Calculated properties

Compound & Space group & Functional & Result \\
\hline
CaCr$_3$(BO$_3$)$_4$ & R32, no. 155 & r²SCAN+U & magnitude of e²qQ/h at the Cr site 13.9 MHz; position of the highest-frequency peak in the chromium NQR spectrum 7.07 MHz \\
Bi$_2$ZnO$_5$ & Pbca, no. 61 & r²SCAN & EFG V$_{zz}$ (Zn) -4.96 ×10²¹ V/m²; EFG asymmetry parameter η at the Zn site 0.57; magnitude of e²qQ/h at the Zn site 14.6 MHz; position of the highest-frequency peak in the zinc NQR spectrum 4.16 MHz \\
V$_4$Ru$_5$Si & P4/mmm, no. 123 & r²SCAN & ρλ along the worst axis 23.6 ×10⁻¹⁶ Ω m²; degree of transport spin polarisation 25 % \\
tripotassium hexafluorogallate & P2$_1$/c, no. 14 & r²SCAN & conduction-band effective mass 0.56 m₀ \\
quadruple perovskite CaCu3Mn4O12 & Im-3 & r²SCAN+U & ⟨V$_{Bader}$⟩(Ca) 10.3 Å^3; ⟨V$_{Bader}$⟩(Cu) 9.0 Å^3; ⟨V$_{Bader}$⟩(Mn) 6.6 Å^3; ⟨V$_{Bader}$⟩(O) 10.2 Å^3 \\
Ca$_3$PdIn$_3$Ge$_2$ & P$\bar{6}$2m, no. 189 & r²SCAN & second-order elastic constant C$_{11}$ 112 GPa; second-order elastic constant C$_{12}$ 29.3 GPa; second-order elastic constant C$_{13}$ 43.5 GPa; second-order elastic constant C$_{33}$ 101 GPa; second-order elastic constant C$_{44}$ 52.0 GPa \\
Ra$_2$YPuO$_6$ & Fm$\bar{3}$m, no. 225 & r²SCAN+U & electron occupation of the 2p subshell per oxygen atom 4.9; occupied O 2p band center relative to the valence band maximum -1.98 eV \\
V$_6$NiRu & Pm$\bar{3}$, no. 200 & r²SCAN & EFG V$_{zz}$ (V) -3.09 ×10²¹ V/m²; EFG asymmetry parameter η at the V site 0.92; magnitude of e²qQ/h at the V site 3.89 MHz; position of the highest-frequency peak in the vanadium NQR spectrum 0.758 MHz; EFG V$_{zz}$ (Ni) 0.00 ×10²¹ V/m²; EFG V$_{zz}$ (Ru) 0.00 ×10²¹ V/m² \\
LiBr$_7$ & P$\bar{1}$, no. 2 & r²SCAN+rVV10 & formation enthalpy -0.40 eV/atom \\
Sc$_8$CoAl$_2$ & Immm, no. 71 & r²SCAN & modulus of rigidity 43.7 GPa; Young modulus 108 GPa; Poisson ratio 0.23; ρ 3.38 g/cc; bulk modulus under hydrostatic loading 67.7 GPa; universal anisotropy index A^U 0.23 \\
CaLaPdGe2 & C2/m & r²SCAN & Bader partial charge averaged over Ca sites 1.39 e; Bader partial charge averaged over La sites 1.41 e; Bader partial charge averaged over Pd sites -0.92 e; Bader partial charge averaged over Ge sites -0.94 e \\
thortveitite-type scandium pyrosilicate & - & GW (G0W0@r²SCAN) & calculated band-gap energy 7.79 eV \\
ScZrIn$_2$ & Pmmm, no. 47 & r²SCAN & formation enthalpy -0.48 eV/atom \\
ScHfTe$_4$ & P2/m, no. 10 & r²SCAN+rVV10 & second-order elastic constant C$_{44}$ 24.4 GPa; second-order elastic constant C$_{55}$ 10.1 GPa; second-order elastic constant C$_{66}$ 10.0 GPa; second-order elastic constant C$_{15}$ 0.2 GPa; second-order elastic constant C$_{25}$ -3.9 GPa; second-order elastic constant C$_{35}$ 3.8 GPa \\
PaV$_3$O$_6$ & R3, no. 146 & r²SCAN+U & DOS effective mass m$_d$* of the conduction band 3.1 m₀; conduction band effective density of states N$_c$ at room temperature 1.4e+20 cm^-3; ΔE to next CB (same spin) 0.57 eV; absolute energy difference between the majority- and minority-spin conduction band edges 0.61 eV; m$_h$ 7.1 m₀; effective hole mass for density of states calculations 6.6 m₀ \\
Li$_2$CaNpBr$_8$ & P$\bar{1}$, no. 2 & r²SCAN+rVV10 & DOS effective mass m$_d$* of the conduction band 8.8 m₀; conduction band effective density of states N$_c$ at room temperature 6.6e+20 cm^-3; ΔE to next CB (same spin) 0.00 eV; absolute energy difference between the majority- and minority-spin conduction band edges 0.64 eV; m$_h$ 12 m₀; effective hole mass for density of states calculations 6.5 m₀ \\